crystal	symmetry	case	functional	remark	result
2H-AlN	-	C-B pair (C_N–B_Al), charge +2, spin 1/2, about Cs symmetry, nucleus: B with 2 N at 1.50 to 1.51 Å and 1 C at 1.54 Å, part of the defect, 1.54 Å from the atom with the most spin	DD-PBE0 on HSE06 geometries	-	isotropic ¹¹B hyperfine coupling constant -22.2 MHz; b(¹¹B) (A∥ = a + 2b) 1.90 MHz; ¹¹B nuclear quadrupole coupling eQV_zz/h 4.47 MHz; site spin magnetisation (Voronoi-cell integration) -0.004 electrons
low-density amorphous InGaZnO4 (5.53 g/cm³)	-	O atom (neighbours Ga at 1.82 Å (which has 4 O), Ga at 1.84 Å (4 O), Zn at 1.97 Å (3 O); 2.66 Å from the defect) at an O vacancy (charge 0; the missing O was bonded to 2 Ga and 2 Zn; nearest metals Ga at 1.2 Å, Zn at 1.8 Å, Zn at 1.9 Å, Ga at 2.6 Å and Ga at 2.9 Å), convolved with a 1 eV broadening function, energies calibrated on the observed peak of ZnO	LAK with a full core hole on r2SCAN geometries	such values missed their lab check; a learned potential made the glass	rising-edge energy at 0.25 Mb in the O K-edge absorption spectrum 532.72 eV; centre of gravity of the oxygen K-edge X-ray absorption spectrum over 528–548 eV 538.66 eV; oxygen K-edge absorption peak energy (1st of 2 peaks) 534.4 eV; absorption peak position E_peak at the O K edge (peak 2 of 2) 537.4 eV
amorphous multicomponent oxide with In, Ga and Zn cations in a mole ratio of 1:3:2	-	O atom (bonded to 1 Ga and 2 Zn; 3.56 Å from the defect) at interstitial H (charge -1; as a hydroxyl; nearest metals Zn at 2.4 Å, Zn at 2.4 Å, Zn at 2.4 Å, Ga at 2.6 Å and In at 2.7 Å)	LAK on r2SCAN geometries	such values missed their lab check; a learned potential made the glass; metals trap two of the electrons, and in HSE06 such forms are almost never as stable as charge +1; includes a lasting rearrangement of the glass	oxygen-17 quadrupolar coupling C_Q 4.49 MHz
Al(CH2CHCH2)(CH3)2 on Al-terminated NiAl(100)	-	-	RPBE//rev-vdW-DF2	the same calculation in rev-vdW-DF2 missed its lab check	binding energy to the surface (negative if bound) -1.39 eV; formation energy referenced to solid Al and gas-phase CH4 and H2 3.65 eV
clean GaN(10-10)	-	reaction PH3(g) → PH2* + H* (dissociative adsorption; PH2 goes to the Ga atom and H to the N atom) at two bonded surface atoms (bare Ga and bare N), 1.32 nm² cell	ωB97M-V//r2SCAN+rVV10	r2SCAN+rVV10 missed its lab check on barriers	ΔE‡ (from the adsorbed state) 1.03 eV; ETS relative to separated reactants 0.05 eV; barrier for the reverse reaction 2.47 eV
bixbyite In2O3	Ia-3	Al on In's site next to Hf on In's site, charge +1, on the In site with 6 O at 2.18 Å and the In site with 6 O at 2.13 to 2.23 Å, atom: Al with 6 O at 1.97 to 2.05 Å, part of the defect	DFT-r2SCAN	-	ground-state partial charge on aluminum from Bader analysis 2.52 e
amorphous In-Ga-Zn oxide (In:Ga:Zn = 2:3:1)	-	In atom (bonded to 5 O; to 6 O without the defect; 2.80 Å from the defect) at an O vacancy with one H 3.9 Å away (charge -1; as H on metal; the missing O was bonded to 1 In, 2 Ga and 1 Zn; the metals nearest to the vacant site are Zn at 1.5 Å, Ga at 1.8 Å, Ga at 2.1 Å, Zn at 2.6 Å and In at 3.6 Å)	DFT-r2SCAN	such values missed their lab check, which had only other elements; a learned potential made the glass; metals trap two of the electrons, and in HSE06 such forms are almost never as stable as charge +1	nuclear quadrupole interaction constant C_Q(¹¹⁵In) 166 MHz; ηQ 0.22
tetragonal TiSrO3	I4/mcm, #140	Cu-on-Ti substitution (Cu_Ti), net magnetization 1 μB (q = 0), 2 μB (q = -1), metastable geometry for q = 0	DD-r2SCAN	may be a broken-symmetry spin state; depends on the cell's size; may include a distortion of the host itself; such values missed their lab check	lattice relaxation energy in charge state 0, starting from the relaxed structure of charge state -1 0.57 eV; Huang–Rhys factor on the q = 0 potential energy surface, starting from the q = -1 structure 12; effective phonon frequency ħΩ for charge state 0 in the 0/-1 configuration coordinate diagram 29 meV; effective phonon frequency ħΩ for charge state -1 in the 0/-1 configuration coordinate diagram 33 meV
2H-MoSe2	-	Be-on-Mo substitution (Be_Mo)	DD-RSH-CAM	-	nearest-neighbor Be-Se distance (charge state 0) 2.15 Å; off-center distance of the Be dopant, charge state 0 0.83 Å; nearest-neighbor Be-Se distance (charge state -1) 2.15 Å; off-center distance of the Be dopant, charge state -1 0.78 Å; nearest-neighbor Be-Se distance (charge state -2) 2.16 Å; off-center distance of the Be dopant, charge state -2 0.74 Å
bare MgO(100) slab	-	one impact of a neutral 50 eV Ar atom, incident along the normal, aimed at a point 0.1 Å from the middle of the widest gap between the top atoms, on a line that passes 1.40 Å from O at the top and 1.45 Å from Mg at the top, slab at 0 K, at the moment of the greatest force on the projectile	RPBE on r2SCAN geometries	not checked against measurements; one trajectory, not a mean	potential energy U, with U = 0 for the slab at rest and the projectile infinitely far away 19.64 eV
tetragonal GeO2	-	Sc-on-Ge substitution (Sc_Ge), charge 0, spin 1/2, about Cs symmetry, nucleus: O with 3 Ge at 1.87 to 1.92 Å, 2.55 Å from the atom with the most spin, mean of 2 alike	DFT-HSE06	-	p-projected spin magnetization within the atom's PAW sphere 0.030 electrons
P vacancy near the pseudomorphic In0.5Ga0.5P/GaAs(001) interface	-	3.5 Å deep in In0.5Ga0.5P from interface 1, site coordinated by 2 Ga and 2 In	DFT-HSE06	one site in one model; includes a wider rearrangement of the stack; this method missed its lab check	disproportionation energy U_eff for 2 D^q → D^(q+1) + D^(q−1), q = -1 0.52 eV